Computed values

A-lanthanum sesquioxide, Sn_{La}, net magnetization 0 μB (q = +1), 1 μB (q = 0), metastable geometry for q = 0 | r²SCAN (remark: one charge is never the lowest (negative U)) | generalized coordinate change ΔQ, charge states +1/0 6.74 amu^½ Å | peak atomic displacement for the +1/0 charge-state pair 0.67 Å
Nb on Mo's site beside F on S's site in free-standing monolayer 2H-MoS2 | dielectric-dependent range-separated hybrid r²SCAN (remark: such values missed their lab check) | (0/1-) CTL above the VBM 2.36 eV | (0/1-) CTL below the CBM 0.40 eV | ε(0/-1) − E_vac -4.30 eV